At the r²SCAN level, Si on Hf's site next to a vacancy of Hf in HfO2 (space group Pca21) (remark: the host may rearrange around Si_Hf–v_Hf(-2)) shows a metastable ε(-1/-2) − Ev of 0.99 eV and a metastable ε(-2/-3) − Ev of 1.19 eV.